First-principles data

Task: estimate the LDA result for the gold silicide Au<sub>4</sub>Si in C222<sub>1</sub>, no. 20.
Answer: N(E) within ~0.2 eV of E<sub>F</sub> 0.100 states/eV per atom

Task: estimate the HSE result for the MAX-phase V<sub>2</sub>GaC(10-10) surface (7.5 Å slab).
Answer: N(E) within ~0.2 eV of E<sub>F</sub> 0.476 states/eV per atom

Q: What does r²SCAN give for a (100) slab of hafnium cobalt germanide HfCoGe in Pnma, no. 62 (16.0 Å slab)?
A: The N(E) within ~0.2 eV of E<sub>F</sub> is 0.661 states/eV per atom.

Task: estimate the GGA-PBEsol result for the Ti-Mn-Rh compound TiMnRh<sub>2</sub> in P4/mmm, no. 123.
Answer: N(E) within ~0.2 eV of E<sub>F</sub> 0.380 states/eV per atom, average v<sub>F</sub> 2.922 10⁵ m/s, spin polarisation near the Fermi level 4.52 %, VRH shear modulus G 80.18 GPa, VRH Young's modulus 211.9 GPa and stiffness matrix element C11 280.2 GPa